[HSE06] MgCd5ZnTe7 (R3m), neutral V(Te) defect (site 7 of 7), 42-atom supercell: calculated maximum bandgap in the neighbourhood of the Fermi energy = 1.603 eV, calculated HOMO-LUMO energy gap ΔEHL = 1.603 eV
[PET-OMAD-S (machine-learned potential)] CuAu-ordered CuInS2 (P-4m2), Zn substituting for In, 1 in 8: energy of substitution = -0.2 eV